At the ωB97M-V//ωB97X-D3(BJ) level, gaseous SiH(CF3) (name: hydrido(trifluoromethyl)silicon) shows a Si 3p character of the orbital vacated on vertical ionization of 50 %, a Si 3s character of the orbital vacated on vertical ionization of 23 %, a F 2p character of the orbital vacated on vertical ionization of 9 %, a H 1s character of the orbital vacated on vertical ionization of 6 %, a C 2p character of the orbital vacated on vertical ionization of 4 % and a hole-orbital weight outside the occupied free-atom shells (vertical ionization) of 5 %.
According to ωB97M-V//ωB97X-D3(BJ), gaseous Si(NH2)(NMe2)2 (name: amidobis(dimethylamido)silicon) has a Si 3p character of the orbital vacated on vertical ionization of 34 %, a N 2p character of the orbital vacated on vertical ionization of 31 %, a Si 3s character of the orbital vacated on vertical ionization of 19 %, a H 1s character of the orbital vacated on vertical ionization of 5 %, a hole-orbital weight outside the occupied free-atom shells (vertical ionization) of 5 % and an RMS radius of the orbital vacated by vertical ionization of 1.9 angstrom.